Formula & System & Method & Remark & Result \\
\hline
C_O defect near the interface between amorphous Al₂O₃ and the amorphous InGaZn₄O₇ beneath it & 6.6 Å into the amorphous InGaZn4O7 from interface 1 & DFT-r2SCAN & one site in one model; one charge is only metastable; the glass itself may hold the carrier; includes a wider rearrangement of the stack; an unsure charge correction; the same calculation in HSE06 missed its lab check & Et − Ev (+4/+3), a-InGaZn₄O₇ 2.01 eV; Et − Ev (+4/+2), a-InGaZn₄O₇ 1.35 eV \\
In on Hf's site near the interface of amorphous HfO2 on amorphous InGaZn4O7 & 0.6 Å into the amorphous HfO2 from interface 2, at a site bonded to 7 O & DFT-HSE06 & one site in one model; involves a charge at which the stack's own anions bond to each other; not converged with the cell's size; this method missed its lab check & Et − Ev (+1/-1), a-InGaZn₄O₇ 1.50 eV; EC − Et (+1/-1, a-InGaZn₄O₇) 0.98 eV; Et − Ev (+1/-1), a-HfO₂ 1.50 eV; EC − Et (+1/-1, a-HfO₂) 4.06 eV \\